DFT results

formula; space group; method; lowest polar vibration [cm⁻¹]
orthorhombic Mn2 O6 Ti1; Pnnm, No. 58; derived from displacements and Berry phases for the dielectric response (r²SCAN+U); 150
orthorhombic In1 O4 W1; Cmmm, No. 65; derived from displacements and Berry phases for the dielectric response (r²SCAN+U); 92
monoclinic O6 Ru1 Ti1 Y1; P2_1/m, No. 11; derived from displacements and Berry phases for the dielectric response (r²SCAN); 86
PbCu2O3; Pmmn; derived from displacements and Berry phases for the dielectric response (r²SCAN+U+rVV10); 74
FeVO4; Cmcm; derived from displacements and Berry phases for the dielectric response (r²SCAN+U); 159
triclinic Cu1 O3 Ti1; P-1, No. 2; derived from displacements and Berry phases for the dielectric response (r²SCAN+U); 131
triclinic Ga1 Mn1 O8 V2; P-1, No. 2; derived from displacements and Berry phases for the dielectric response (r²SCAN+U); 107
NbWO5; P4/n; derived from displacements and Berry phases for the dielectric response (r²SCAN+U); 201
monoclinic Li5 S5 U1; C2/m, No. 12; derived from displacements and Berry phases for the dielectric response (r²SCAN); 73